Y2CoPd3 in R-3m; HSE06 hybrid DFT; computed band gap 0.00 eV
InTaO$_{4}$ (indium tantalate) in P2$_{1}$2$_{1}$2; HSE06 hybrid DFT; computed band gap 4.54 eV